Calculated properties

1. reaction W(CO)6(g) + 2 SiH3N(CH3)2(g) → WSi2(s) + 2 HN(CH3)2(g) + 6 CO(g) + 2 H2(g): rev-vdW-DF2 (remark: this method missed its lab check, putting depositions too far uphill) electronic reaction energy 4.15 eV, reaction free energy with each gas at 1 bar (200 °C) -0.52 eV, reaction free energy with each gas at 1 bar (300 °C) -1.44 eV, reaction free energy with each gas at 1 bar (400 °C) -2.34 eV
2. reaction Ir(EtCp)(cod)(g) + 2 chd(g) → Ir(s) + cyclo[C(CHCH3)CHCHCHCH](g) + 10/3 C6H6(g) + 9/2 H2(g), chd: 1,3-cyclohexadiene, cod: 1,5-cyclooctadiene: optB88-vdW//rev-vdW-DF2 (remark: this method missed its lab check, putting depositions too far uphill) electronic reaction energy 0.76 eV, reaction free energy with each gas at 1 bar (200 °C) -4.07 eV, reaction free energy with each gas at 1 bar (300 °C) -4.86 eV, reaction free energy with each gas at 1 bar (400 °C) -5.67 eV
3. reaction Ti(C6H6)2(g) + 3 Al(CH3)3(g) + 9/2 H2(g) → Al3Ti(s) + 2 C6H6(g) + 9 CH4(g): RPBE//rev-vdW-DF2 (remark: this method missed its lab check, putting depositions too far uphill) electronic reaction energy -8.33 eV, reaction free energy with each gas at 1 bar (200 °C) -8.15 eV, reaction free energy with each gas at 1 bar (300 °C) -8.28 eV, reaction free energy with each gas at 1 bar (400 °C) -8.37 eV
4. RhAl deposition via RhH(PF3)4(g) + AlH(CH3)2(g) → RhAl(s) + 4 PF3(g) + 2 CH4(g): RPBE//rev-vdW-DF2 (remark: this method missed its lab check, putting depositions too far uphill) electronic reaction energy -2.40 eV, reaction free energy with each gas at 1 bar (200 °C) -4.99 eV, reaction free energy with each gas at 1 bar (300 °C) -5.51 eV, reaction free energy with each gas at 1 bar (400 °C) -6.01 eV
5. reaction Co(acac)3(g) + 13/2 SiH2Cl2(g) → CoSi2(s) + 9/2 SiCl2(g) + 9/2 C2H2(g) + 6 CO(g) + 21/2 H2(g) + 4 HCl(g), acac: acetylacetonate: rev-vdW-DF2 (remark: this method missed its lab check, putting depositions too far uphill) electronic reaction energy 28.46 eV, reaction free energy with each gas at 1 bar (200 °C) 10.77 eV, reaction free energy with each gas at 1 bar (300 °C) 7.63 eV, reaction free energy with each gas at 1 bar (400 °C) 4.47 eV
6. Ru(s) formation from Ru(PF3)5(g) and 5 (CH3)2NNH2(g) with 10 HCN(g), 5 PH3(g) and 15 HF(g) as by-products: rev-vdW-DF2 (remark: this method missed its lab check, putting depositions too far uphill) electronic reaction energy 24.45 eV, reaction free energy with each gas at 1 bar (200 °C) 4.02 eV, reaction free energy with each gas at 1 bar (300 °C) 0.36 eV, reaction free energy with each gas at 1 bar (400 °C) -3.30 eV
7. the reaction Ni(iPr-amd)2(g) → Ni(s) + 2 CH3CH(CH3)NCHCH3(g) + 2 CH3CN(g) + C2H4(g) + H2(g), iPr-amd: N,N'-diisopropylacetamidinate: RPBE//rev-vdW-DF2 (remark: this method missed its lab check, putting depositions too far uphill) electronic reaction energy 1.34 eV, reaction free energy with each gas at 1 bar (200 °C) -3.28 eV, reaction free energy with each gas at 1 bar (300 °C) -4.11 eV, reaction free energy with each gas at 1 bar (400 °C) -4.94 eV
8. the reaction Ni(EtCp)2(g) + 3 AlH(CH3)2(g) → NiAl(s) + 2 Al(CH3)3(g) + 2 cyclo[C(CHCH3)CHCHCHCH](g) + 5/2 H2(g): rev-vdW-DF2 (remark: this method missed its lab check, putting depositions too far uphill) electronic reaction energy -1.23 eV, reaction free energy with each gas at 1 bar (200 °C) -2.84 eV, reaction free energy with each gas at 1 bar (300 °C) -3.13 eV, reaction free energy with each gas at 1 bar (400 °C) -3.42 eV
9. reaction 2 RuCl4(g) + 14 SiH3Cl(g) → Ru2Si3(s) + 11 SiCl2(g) + 21 H2(g): optB88-vdW//rev-vdW-DF2 (remark: this method missed its lab check, putting depositions too far uphill) electronic reaction energy 1.86 eV, reaction free energy with each gas at 1 bar (200 °C) -8.51 eV, reaction free energy with each gas at 1 bar (300 °C) -10.43 eV, reaction free energy with each gas at 1 bar (400 °C) -12.36 eV
10. reaction Rh(CH2CHCH2)3(g) + 18 HCOOH(g) → Rh(s) + 27 CO(g) + 33/2 H2(g) + 9 H2O(g): RPBE//rev-vdW-DF2 (remark: this method missed its lab check, putting depositions too far uphill) electronic reaction energy 23.45 eV, reaction free energy with each gas at 1 bar (200 °C) -3.81 eV, reaction free energy with each gas at 1 bar (300 °C) -8.49 eV, reaction free energy with each gas at 1 bar (400 °C) -13.19 eV
11. reaction Mo((CH3)3CN)2Cl2(g) + 1/2 N2H4(g) → Mo(s) + 2 CH3C(CH2)CH3(g) + H2(g) + 3/2 N2(g) + 2 HCl(g): r2SCAN+rVV10//rev-vdW-DF2 (remark: this method missed its lab check, putting depositions too far uphill) electronic reaction energy 3.14 eV, reaction free energy with each gas at 1 bar (200 °C) -0.96 eV, reaction free energy with each gas at 1 bar (300 °C) -1.68 eV, reaction free energy with each gas at 1 bar (400 °C) -2.40 eV
12. reaction Cu(hfac)2(g) + 2 [AlI3]2(g) + 4 H2(g) → CuAl2(s) + 2 Al(hfac)I2(g) + 8 HI(g), hfac: hexafluoroacetylacetonate: RPBE//rev-vdW-DF2 (remark: this method missed its lab check, putting depositions too far uphill) electronic reaction energy 3.82 eV, reaction free energy with each gas at 1 bar (200 °C) 1.41 eV, reaction free energy with each gas at 1 bar (300 °C) 0.96 eV, reaction free energy with each gas at 1 bar (400 °C) 0.53 eV